HSE06 hybrid DFT run on CdMg2CaTe2Se2 (I4/mmm) (remark: doubtful: the cell and its end members may not have kept one structure) finished: alloy formation enthalpy from the I4/mmm parent compounds CaMg2CdSe4 and CaMg2CdTe4 = 24.77 meV atom⁻¹